First-principles data

When elpasolite Cs2NaScBr6 is calculated with r2SCAN with spin-orbit coupling, ΔSCF scaled to measurement, the energy of Bi³⁺'s A band in absorption is 3.40 eV.